First-principles data

V2MoO6 [P-31m] was studied in MACE-MPA-0 (machine-learned potential) (remark: without LO-TO splitting), where its highest Γ-point phonon frequency equals 448 1/cm.
Within DFT-PBEsol, rhombohedral ZrB2C [No. 166] (at the lattice parameters of UB2C) (remark: without LO-TO splitting) is found to have a highest Γ-point phonon frequency of 1302 1/cm.